Calculated properties

When Gd on In's site in zinc-blende InAs [F-43m] (neutral) is calculated with r2SCAN (remark: the host's gap nearly or wholly closes in this functional), the diagonal element of the isotropic on-site force-constant matrix of Gd is 9.2 eV/Å².